Simulation summary

r2SCAN shifted to the HSE06 gap gives KAlW2O8 [P-3m1] a refractive index at long wavelengths of 1.78, an electronic permittivity of 3.18, a refractive index at 589 nm of 1.81, a birefringence at long wavelengths of 0.047, a birefringence at 589 nm of 0.050 and a Abbe number of 40.
r2SCAN+U shifted to the HSE06 gap predicts that BaCaFeF7 [P21/c] has a refractive index at long wavelengths of 1.53, an electronic permittivity of 2.34, a refractive index at 589 nm of 1.54, a birefringence at long wavelengths of 0.021, a birefringence at 589 nm of 0.023 and a Abbe number of 62.
r2SCAN shifted to the HSE06 gap predicts that Cu3(PO4)2 [P-1] has a refractive index at long wavelengths of 1.84, an electronic permittivity of 3.40, a refractive index at 589 nm of 1.89, a birefringence at long wavelengths of 0.194, a birefringence at 589 nm of 0.236 and a Abbe number of 22.
r2SCAN shifted to the HSE06 gap with spin–orbit coupling gives SrBi4Si3O13 [P63] a refractive index at long wavelengths of 2.07, an electronic permittivity of 4.29, a refractive index at 589 nm of 2.14, a birefringence at long wavelengths of 0.051, a birefringence at 589 nm of 0.063 and a Abbe number of 23.
r2SCAN+rVV10 shifted to the HSE06 gap gives HfSiTe4 [Cmc2_1] a refractive index at long wavelengths of 3.57, an electronic permittivity of 12.8, a refractive index at 589 nm of 4.14, a birefringence at long wavelengths of 0.498, a birefringence at 589 nm of 0.534 and an onset of direct absorption at 1 per μm of 1.29 eV.
r2SCAN+U+rVV10 shifted to the HSE06 gap predicts that Tl2MoSCl5 [I4mm] has a refractive index at long wavelengths of 2.32, an electronic permittivity of 5.40, a refractive index at 589 nm of 2.64, a birefringence at long wavelengths of 0.337, a birefringence at 589 nm of 0.664 and an onset of direct absorption at 1 per μm of 2.22 eV.
r2SCAN shifted to the HSE06 gap gives TlNbF6 [R-3] a refractive index at long wavelengths of 1.60, an electronic permittivity of 2.55, a refractive index at 589 nm of 1.62, a birefringence at long wavelengths of 0.017, a birefringence at 589 nm of 0.019 and a Abbe number of 36.
r2SCAN+U shifted to the HSE06 gap gives ZnMn3F8 [C222] a refractive index at long wavelengths of 1.45, an electronic permittivity of 2.10, a refractive index at 589 nm of 1.46, a birefringence at long wavelengths of 0.027, a birefringence at 589 nm of 0.029 and a Abbe number of 70.
r2SCAN+U shifted to the HSE06 gap predicts that InUCl6 [R-3] has a refractive index at long wavelengths of 1.98, an electronic permittivity of 3.93, a refractive index at 589 nm of 2.23, a birefringence at long wavelengths of 0.028, a birefringence at 589 nm of 0.083 and an onset of direct absorption at 1 per μm of 2.42 eV.
r2SCAN+U shifted to the HSE06 gap gives LiV4OF11 [P1] a refractive index at long wavelengths of 1.77, an electronic permittivity of 3.13, a refractive index at 589 nm of 2.03, a birefringence at long wavelengths of 0.377, a birefringence at 589 nm of 0.633 and an onset of direct absorption at 1 per μm of 2.21 eV.
r2SCAN shifted to the HSE06 gap predicts that Tl2PuO2F4 [C2/m] has a refractive index at long wavelengths of 1.86, an electronic permittivity of 3.47, a refractive index at 589 nm of 1.90, a birefringence at long wavelengths of 0.194, a birefringence at 589 nm of 0.198 and a Abbe number of 30.
r2SCAN+U+rVV10 shifted to the HSE06 gap gives RbCdNiCl6 [C2] a refractive index at long wavelengths of 1.96, an electronic permittivity of 3.86, a refractive index at 589 nm of 1.73, a birefringence at long wavelengths of 0.410, a birefringence at 589 nm of 0.431 and an onset of direct absorption at 1 per μm of 1.57 eV.
r2SCAN+U shifted to the HSE06 gap gives Na2PbNiF8 [Cmmm] a refractive index at long wavelengths of 1.51, an electronic permittivity of 2.29, a refractive index at 589 nm of 1.54, a birefringence at long wavelengths of 0.085, a birefringence at 589 nm of 0.105 and a Abbe number of 22.
r2SCAN+rVV10 shifted to the HSE06 gap gives P2Se3 [P2_1/c] a refractive index at long wavelengths of 2.80, an electronic permittivity of 7.84, a refractive index at 589 nm of 3.09, a birefringence at long wavelengths of 0.412, a birefringence at 589 nm of 0.504 and an onset of direct absorption at 1 per μm of 2.66 eV.
r2SCAN shifted to the HSE06 gap predicts that Pr4O4(PO4)Cl [Pmn21] has a refractive index at long wavelengths of 1.88, an electronic permittivity of 3.55, a refractive index at 589 nm of 1.91, a birefringence at long wavelengths of 0.056, a birefringence at 589 nm of 0.060 and a Abbe number of 46.
r2SCAN+rVV10 shifted to the HSE06 gap predicts that CoS6F2 [P-1] has a refractive index at long wavelengths of 2.28, an electronic permittivity of 5.20, a refractive index at 589 nm of 2.38, a birefringence at long wavelengths of 0.473, a birefringence at 589 nm of 0.550 and an onset of direct absorption at 1 per μm of 3.21 eV.
r2SCAN shifted to the HSE06 gap predicts that RbCaZrF7 [Cmcm] has a refractive index at long wavelengths of 1.45, an electronic permittivity of 2.11, a refractive index at 589 nm of 1.46, a birefringence at long wavelengths of 0.011, a birefringence at 589 nm of 0.011 and a Abbe number of 90.
r2SCAN shifted to the HSE06 gap gives CaZrO3 [P4/mbm] a refractive index at long wavelengths of 1.99, an electronic permittivity of 3.94, a refractive index at 589 nm of 2.02, a birefringence at long wavelengths of 0.017, a birefringence at 589 nm of 0.016 and a Abbe number of 37. In the lab, CaZrO3 (orthorhombic perovskite, Pnma) shows a refractive index of 2.06 (at 589 nm, greatest principal value).
r2SCAN+U shifted to the HSE06 gap gives CsIn2MoF8 [P-1] a refractive index at long wavelengths of 1.59, an electronic permittivity of 2.54, a refractive index at 589 nm of 1.63, a birefringence at long wavelengths of 0.111, a birefringence at 589 nm of 0.137 and a Abbe number of 24.
r2SCAN+rVV10 shifted to the HSE06 gap gives CsGeSb [P3m1] a refractive index at long wavelengths of 3.70, an electronic permittivity of 13.7, a refractive index at 589 nm of 3.73, a birefringence at long wavelengths of 0.417, a birefringence at 589 nm of 0.872 and an onset of direct absorption at 1 per μm of 0.41 eV.
r2SCAN+U shifted to the HSE06 gap predicts that TlMnO3 [C2/c] has a refractive index at long wavelengths of 2.67, an electronic permittivity of 7.11, a refractive index at 589 nm of 3.19, a birefringence at long wavelengths of 0.308, a birefringence at 589 nm of 0.636 and an onset of direct absorption at 1 per μm of 1.44 eV.
r2SCAN+rVV10 shifted to the HSE06 gap gives C24H20O4PRe [I-4] a refractive index at long wavelengths of 1.83, an electronic permittivity of 3.35, a refractive index at 589 nm of 1.88, a birefringence at long wavelengths of 0.062, a birefringence at 589 nm of 0.070 and a Abbe number of 23.
r2SCAN shifted to the HSE06 gap predicts that Cs2KFe(CN)6 [P2_1/c] has a refractive index at long wavelengths of 1.58, an electronic permittivity of 2.49, a refractive index at 589 nm of 1.60, a birefringence at long wavelengths of 0.010, a birefringence at 589 nm of 0.011 and a Abbe number of 41.
r2SCAN shifted to the HSE06 gap gives Pb3TiO6 [Cmc2_1] a refractive index at long wavelengths of 2.36, an electronic permittivity of 5.59, a refractive index at 589 nm of 2.72, a birefringence at long wavelengths of 0.026, a birefringence at 589 nm of 0.496 and an onset of direct absorption at 1 per μm of 2.15 eV.